Calculated properties

We ran r2SCAN+rVV10//rev-vdW-DF2 on Mo((CH3)3CNH)(NH)(ad) → Mo(NH)(ad) + (CH3)3CNH(ad) (β-Mo2N(001) slab, Mo/N termination) (remark: the same calculation in rev-vdW-DF2 missed its lab check; no saddle was found on the path) and found that its top of the proposed energy profile, referenced to the adsorbed reactant is 1.23 eV. We ran r2SCAN molecular dynamics on one impact of a neutral 25 eV H atom on bare Mo(110) (incident along the normal, aimed at a point 0.1 Å from the highest Mo atom, on a line that passes 0.10 Å from Mo at the top and 1.47 Å from Mo 2.1 Å below the top, slab at 0 K, depths below the host's highest atom, negative above it) (remark: one trajectory, not a mean; leaves out the loss to the electrons, which may be larger) and found that its depth of the impinging particle after 5.2 fs of simulation time is -1.78 Å and its depth of the impinging particle after 6.1 fs of simulation time is -2.38 Å. We ran r2SCAN with HSE06 band edges on Cr_In in monoclinic InAl7N8 (Cm) (alloy with ordered site occupancies) (remark: such peaks were too low in GaN; this method missed its lab check on levels) and found that its peak emission energy Eem for hole capture at charge 0 (if radiative) is 2.15 eV. We ran RPBE on r2SCAN geometries on lithium impurity atoms dissolved in tetragonal WSi2 (I4/mmm) (chemical potentials bounded by the elemental phases or spontaneous vacancy formation, competing compounds not considered) (remark: not checked against measurements; may not be converged with the cell's size; this route is in doubt) and found that its equilibrium interstitial diffusion activation energy Q in the W-rich limit, measured from its lowest-energy site is 5.48 eV and its equilibrium interstitial diffusion activation energy Q in the Si-rich limit, measured from its lowest-energy site is 5.03 eV. When the reaction of water with Si(OH)3–CH2SiH3 (model compound for SiC or SiCO) that cleaves the Si–C linkage in aqueous solution (no further explicit waters, etchant at 1 mol/L, direct path with no adduct) is calculated with ωB97M-V/C-PCM//B3LYP-D4 (remark: this method missed its lab check), the Gibbs free energy barrier at 25 °C (largest rise from the reactants or any preceding minimum) is 205.7 kJ mol⁻¹ and the log10 of the per-bond transition state theory rate in s⁻¹ at 25 °C in pure H2O is -23.2. When a Ga atom (neighbours O at 1.84, 1.90, 1.96, 2.00 and 2.07 Å; nearest metal Zn at 2.94 Å; 2.48 Å from the defect) at interstitial H (charge +1; as a hydroxyl; nearest metals Ga at 2.5 Å, Zn at 2.6 Å, Zn at 2.7 Å, In at 2.7 Å and Zn at 3.1 Å) in amorphous InGaZnO4 is calculated with HSE06 ΔSCF on r2SCAN geometries (remark: not checked against measurements; a learned potential made the glass; without the cell's charged background, about 0.2 eV higher per unit of positive charge), the Ga 2p core-level shift (CLS) from the mean Ga binding energy in the pristine film is 0.18 eV. We ran rev-vdW-DF2 on the decomposition of surface-bound CH3CH(C)NCHCNCCH2 to surface-bound CH3CH(C)NCHCNCCH and hydrogen adatom on Ni(111) (remark: close to its periodic image, so may depend on the cell's size) and found that its TS C···H distance (bond cleavage) is 1.65 Å, its magnitude of the TS imaginary frequency with the slab atoms held fixed is 908 cm^-1, its q_Bader(ads) at the TS is -1.12 e and its zero-point energy correction to the forward activation energy is -0.13 eV. When Ag_i in rutile SnO2 (P4_2/mnm) (growth conditions chosen to minimise the dopant's formation energy, Ag chemical potential 0 eV referenced to the element) is calculated with r2SCAN with HSE06 band edges + a hydrogenic model with r2SCAN's band mass (remark: a lower state may be missing; not checked against measurements), the energy of formation for net charge 0 with the electron chemical potential at the VBM is 4.62 eV. We ran rev-vdW-DF2 on SiI2N(C(CH3)(NCH3))(CH3) adsorbed on Ni-terminated δ-Ni2Si(100) (axes b < a < c) (remark: some starts fell apart, so it may be short-lived) and found that its largest Si-I bond length inside the adsorbate is 2.86 Å. We ran harmonic transition-state theory on rev-vdW-DF2 on the reaction Ta(CH3)3Cl2* + Al(CH3)3* → Al(CH3)3Cl* + Ta(CH3)3Cl* on Al-terminated Al3Ta(110) (remark: this method missed its lab check on barriers; DFT didn't follow the whole path) and found that its log10 of the reverse rate constant in s⁻¹ at 300 °C, per site at unit coverages is -2.7. When the dissociation of adsorbed SiI2CH3 into adsorbed CH3 and SiI2 on the Si-terminated C54 TiSi2(111) surface is calculated with harmonic transition-state theory on optB88-vdW//rev-vdW-DF2 (remark: the same calculation in rev-vdW-DF2 missed its lab check on barriers), the log10 k_fwd (s⁻¹) at 200 °C is 2.1, the log10 k_fwd (s⁻¹) at 300 °C is 4.0, the log10 k_fwd (s⁻¹) at 400 °C is 5.3 and the log10 of the reverse rate constant in s⁻¹ at 300 °C, per site at unit coverages is 7.2. When a suspended (0001)-oriented film, 2.35 nm in thickness, of hexagonal Ru (P6_3/mmc) (11 ML, T = 300 K, I ∥ [11-20]) is calculated with RPBE on rescaled r2SCAN geometries (remark: not checked against measurements), the width-normalized ballistic conductance is 45.4 G₀/nm, the ballistic conductance normalised to cross-sectional area is 1.48 ×10¹⁵ S/m², the specific ballistic conductance (G/A) divided by its bulk value is 1.03 and the (σ/τ)/(σ/τ)_bulk at equal constant τ is 0.924. We ran r2SCAN-D4//ωB97X-D3(BJ) on the gas-phase dissociation GaMe(NMe2)2 → GaMe(NMe2) + NMe2 (remark: not checked against measurements) and found that its D_0 is 2.91 eV. We ran PBEsol ΔSCF on r2SCAN+rVV10 geometries on a Cl atom (bonded to Al) of intact adsorbed AlCl3 on bare Si(100), with buckled dimers (p(2×2)) (coverage 0.85 per nm²) (remark: not checked against measurements) and found that its ΔBE(Cl 2p3/2) vs. Cl bonded to Al in AlCl3(g) is -1.98 eV. We ran DD-r2SCAN on Mg on Al's site next to interstitial H in α-Al2O3 (R-3c) (in its lowest form at each charge) (remark: not checked against measurements) and found that its relaxation volume in charge state 0 is 6.1 Å^3, its dE_f/dε for biaxial strain in the (001) plane, tension positive, q = 0 is -167 meV/%, its strain derivative of the defect formation energy for uniaxial stress along [100] (tensile strain positive), charge state 0, minimum over defect orientations is -93 meV/% and its maximum ∂E_form/∂ε over orientations, uniaxial tension along [100] with lateral relaxation, charge state 0 is -38 meV/%. We ran r2SCAN on the v_N–Mg_Si complex in β-Si3N4 (P6_3/m) (3-coordinate N site, mean N–Si bond length 1.73 Å, spin-only moments 0 μB (charge -1) and 1 μB (charge -2)) (remark: this method missed its lab check) and found that its (-1/-2) double acceptor level above the valence band is 3.68 eV and its (-1/-2) double acceptor level below the conduction band is 1.31 eV.